Calculated properties

1. GeSi<sub>2</sub>P<sub>4</sub> (space group P-1): r2SCAN+rVV10 formation energy -0.12 eV atom⁻¹